Calculated properties

## Nd$_{2}$NiPtO$_{6}$ (P2$_{1}$/c)
r2SCAN+U results
remark: 4f moments left out
total magnetic moment per atom: 0.00 μB per atom